Calculated properties

[r2SCAN+rVV10] TaS3 in P2_1/m: largest local moment = 0.28 μB, volume magnetization μ0M = 0.00 T, energy of the lowest non-ferromagnetic order relative to the ferromagnetic state = -39 meV per magnetic atom